Antisite mixing between the sublattices of Al3Nb (I4/mmm, no. 139) (D0_22 phase, LRO parameter η = 0.89, 1 = fully ordered, 0 = fully disordered) was studied in DFT (PBEsol), where its closest Nb···Nb contact equals 2.77 Å, its minimum Nb–Al nearest-neighbor distance equals 2.67 Å and its closest Al···Al contact equals 2.64 Å.

Within DFT (PBEsol), vacancies created by randomly removing Si atoms in NbSi2 (P6222, no. 180) (concentration 5% on the silicon sublattice, 3.2 per 100 sites overall) is found to have a closest Nb···Nb contact of 3.16 Å, a minimum Nb–Si nearest-neighbor distance of 2.56 Å and a closest Si···Si contact of 2.48 Å.